Calculated properties

| Compound | Symmetry | System | Method | Remark | N(E) within ~0.2 eV of EF [states/eV per atom] |
|---|---|---|---|---|---|
| Al3Ag5 | R3m | - | r²SCAN+D3(BJ)-ATM | - | 0.264 |
| InSrBa(110) surface | F-43m | d_slab = 5.8 Å | DFT-PBEsol | - | 1.679 |
| Ca2MgAu | P4/mmm | - | sX-LDA | doubtful | 0.698 |
| Al5Ni2PtCo2(110) surface | P4/mmm | d_slab = 6.0 Å | DFT-HSE06 | - | 0.395 |